Ge7C [Cm] by HSE06 => formation energy from the elements 0.36 eV atom⁻¹
PtTiGeSi [Pmn21] by r²SCAN => formation energy from the elements -0.58 eV atom⁻¹
Cs3TeO4Cl [P-43m] by r²SCAN => formation energy from the elements -1.67 eV atom⁻¹
BeMgCd2Te4 [Cm] by PET-OMAD-S (machine-learned potential) => formation energy from the elements -0.44 eV atom⁻¹
In2CS [I-42d] by PBEsol => formation energy from the elements 0.14 eV atom⁻¹
Ta2CrCo3 [R-3m] by r²SCAN => formation energy from the elements -0.04 eV atom⁻¹
Ti4Ta4Se3S [I4mm] by r2SCAN+D3(BJ) => formation energy from the elements -0.92 eV atom⁻¹
CsBC [P-6m2] by HSE06 => formation energy from the elements 0.85 eV atom⁻¹
Li5TlO4 [P2/m] by HSE06 => formation energy from the elements -1.61 eV atom⁻¹
GaAl2P3 [C2221] by LDA (remark: doubtful: it includes the strain energy of another functional's geometry) => formation energy from the elements -0.54 eV atom⁻¹
KAgCdS2 [P2/c] by r²SCAN => formation energy from the elements -0.82 eV atom⁻¹
La3YLu2Se3S3 [Cm] by PBEsol => formation energy from the elements -2.02 eV atom⁻¹
AlIn3NP3 [Cm] by r²SCAN => formation energy from the elements -0.39 eV atom⁻¹
Mg3Cd2ZnS6 [P-4m2] by PBEsol => formation energy from the elements -1.05 eV atom⁻¹
MgGeAs2 [Pna21] by rev-vdW-DF2 (remark: doubtful: it includes the strain energy of another functional's geometry) => formation energy from the elements -0.25 eV atom⁻¹
Cd2Hg2ZnTe5 [R3m] by optB88-vdW => formation energy from the elements -0.28 eV atom⁻¹